{"formula": "AgCuAl6", "sg": "P4/mmm, No. 123", "xc": "MACE-MPA-0 (machine-learned potential)", "ΔEf [eV atom⁻¹]": 0.01}
{"formula": "Pb3Hg3SeTe5", "sg": "Pmm2, No. 25", "xc": "PET-OMat-S+D3(BJ) (machine-learned potential)", "ΔEf [eV atom⁻¹]": -0.10}
{"formula": "Cu4SnSb", "sg": "P4/mmm, No. 123", "xc": "MS-PBEl", "remark": "doubtful: it includes the strain energy of another functional's geometry", "ΔEf [eV atom⁻¹]": 0.09}
{"formula": "Ti3GeO8", "sg": "P-4m2", "xc": "LDA", "remark": "doubtful: it includes the strain energy of another functional's geometry", "ΔEf [eV atom⁻¹]": -3.01}
{"formula": "AlAsO4", "sg": "P21", "xc": "HSE06", "ΔEf [eV atom⁻¹]": -2.09, "experiment": "AlAsO4 (P3121): formation enthalpy -1431.1 kJ/mol (298.15 K)"}
{"formula": "HfTiMnRh", "sg": "P4mm, No. 99", "xc": "r2SCAN", "ΔEf [eV atom⁻¹]": -0.55}
{"formula": "IrCd2", "sg": "Fm-3m, No. 225", "xc": "WC", "ΔEf [eV atom⁻¹]": 0.34}
{"formula": "SrPdO3", "sg": "Cmcm", "xc": "LDA", "ΔEf [eV atom⁻¹]": -1.85}
{"formula": "Li3SeF", "sg": "Pm-3m, No. 221", "xc": "GAM", "ΔEf [eV atom⁻¹]": -1.67}
{"formula": "V4CrNi", "sg": "P4/mmm, No. 123", "xc": "PET-OMat-S (machine-learned potential)", "ΔEf [eV atom⁻¹]": -0.06}
{"formula": "NbNiCuAl", "sg": "P-6m2, No. 187", "xc": "HSE06", "ΔEf [eV atom⁻¹]": -0.27}
{"formula": "AgSeO3", "sg": "P21/m, No. 11", "xc": "PBEsol", "ΔEf [eV atom⁻¹]": -0.44}
{"formula": "In2Ga2As3P", "sg": "C2", "xc": "PET-OMAD-S (machine-learned potential)", "ΔEf [eV atom⁻¹]": -0.26}
{"formula": "Ni4AgSb", "sg": "C2/m, No. 12", "xc": "LDA", "ΔEf [eV atom⁻¹]": 0.08}
{"formula": "BaSrFe2Rh2P4", "sg": "C222, No. 21", "xc": "rev-vdW-DF2", "ΔEf [eV atom⁻¹]": -0.92}
{"formula": "Li2PtSb", "sg": "F-43m, No. 216", "xc": "SevenNet-0 (machine-learned potential)", "ΔEf [eV atom⁻¹]": -0.67}
{"formula": "Ta2Tl", "sg": "I4/mmm, No. 139", "xc": "rSCAN", "ΔEf [eV atom⁻¹]": 0.34}
{"formula": "CuHf3N4", "sg": "Pm-3m, No. 221", "xc": "LDA", "ΔEf [eV atom⁻¹]": -1.88}
{"formula": "YPtSn", "sg": "P63mc, No. 186", "xc": "HSE06", "ΔEf [eV atom⁻¹]": -1.19}
{"formula": "LaAuS3", "sg": "P21/m, No. 11", "xc": "r²SCAN+D3(BJ)", "remark": "doubtful: it includes the strain energy of another functional's geometry", "ΔEf [eV atom⁻¹]": -1.33}
{"formula": "TaMo5Pt2", "sg": "P-4m2", "xc": "r2SCAN", "ΔEf [eV atom⁻¹]": -0.18}
{"formula": "TiNb2Fe2Pd", "sg": "I4mm", "xc": "MACE-MPA-0 (machine-learned potential)", "ΔEf [eV atom⁻¹]": -0.23}
{"formula": "HfPt2S4Se2", "sg": "P-3m1, No. 164", "xc": "r²SCAN+rVV10", "ΔEf [eV atom⁻¹]": -0.93}
{"formula": "Y3TiRu4", "sg": "P4/mmm, No. 123", "xc": "LAK", "ΔEf [eV atom⁻¹]": -0.43}
{"formula": "Li2Tl2SSe3", "sg": "C2", "xc": "MACE-MPA-0+D3(BJ) (machine-learned potential)", "ΔEf [eV atom⁻¹]": -0.66}
{"formula": "W2ZnSe4", "sg": "Fd-3m, No. 227", "xc": "r2SCAN", "ΔEf [eV atom⁻¹]": -0.08}
{"formula": "Na2ScAsS4", "sg": "P2/m, No. 10", "xc": "MACE-MPA-0 (machine-learned potential)", "ΔEf [eV atom⁻¹]": -1.14}
{"formula": "MgCdS2", "sg": "Pmmn, No. 59", "xc": "PET-OMAD-S (machine-learned potential)", "ΔEf [eV atom⁻¹]": -1.00}
{"formula": "HfCu4ZnAl2", "sg": "P4/mmm, No. 123", "xc": "LDA", "ΔEf [eV atom⁻¹]": -0.23}
{"formula": "TaHfMoS6", "sg": "P3m1, No. 156", "xc": "PBEsol", "remark": "doubtful: it includes the strain energy of another functional's geometry", "ΔEf [eV atom⁻¹]": -1.17}
{"formula": "ScO2", "sg": "C2/m, No. 12", "xc": "PBEsol", "ΔEf [eV atom⁻¹]": -2.99}
{"formula": "ScIrZn2", "sg": "I4/mmm", "xc": "r2SCAN", "ΔEf [eV atom⁻¹]": -0.60}